With r2SCAN+rVV10, we obtain for KH(110) grown on CuGaSe2(110) an ideal work of separation of 1.12 J/m2, a shortest interatomic distance across the interface of 1.61 angstrom and an interfacial dipole shift of -3.62 eV.
Calculations on P(010) deposited on TlInTe2(100) with r2SCAN+rVV10 with HSE06 band edges yield a hole barrier from P into TlInTe2 of 0.699 eV and an electron barrier from TlInTe2 into P of 0.179 eV.